Computed values

At the GGA-PBEsol level, P21/c Hf0.5Zr0.5O2 with 18.8% of the cations replaced by Sm, charge-balanced by O vacancies at 4.69% site concentration (stress-free, Hf13Zr13Sm6O61 SQS supercell, one configuration) (remark: not checked against measurements) shows a shortest edge length of the pseudo-cubic unit cell of 5.207 angstrom, a median of the three pseudocubic lattice parameters of 5.229 angstrom and a longest pseudocubic lattice parameter of 5.341 angstrom.